Crystal	Space group	System	Method	Remark	Result
In3Cu2Co2Sb3	P3m1	(11-20) surface, 8.3 Å film	BEEF-vdW	doubtful: it includes the strain energy of another functional's geometry	specific surface energy 0.72 J/m²
Y-Ni-Zn-Al compound Y3NiZn2Al3	P-62m	(10-10) facet, 12.0 Å film	HISS	-	calculated bandgap energy 0.00 eV
Fe-Co-Ni compound FeCoNi3	I4mm	(1 1 0) facet, 5.2 Å film	HSE	doubtful: the cells may be in different spin or electronic states, so their differences needn't come from the stated change	E_vac − E_F 4.18 eV
Cu2MgSiS2Se2	Fmm2	-	HSE	-	ΔH_f -0.77 eV per atom